Sr2HfS4 [Pbam] | RS-DDH+SOC | calculated E_g^dir: 2.735 eV